First-principles data

At the LAK on r2SCAN geometries level, an O atom (bonded to 2 Ga and 1 Zn; 3.13 Å from the defect) at an O vacancy (charge +2; the missing O was bonded to 2 In and 1 Ga; nearest metals Ga at 2.4 Å, In at 2.4 Å, In at 2.4 Å, Zn at 3.0 Å and In at 3.6 Å) in amorphous InGaZnO_x (In/Ga/Zn molar ratio 1/2/1) (remark: such values missed their lab check; a learned potential made the glass) shows a quadrupole coupling C_Q of ¹⁷O of -4.54 MHz.